Simulation summary

* NaKCd2As2 (space group P4mm): PET-OMAD-S (machine-learned potential) volume 25.3 Å³ per atom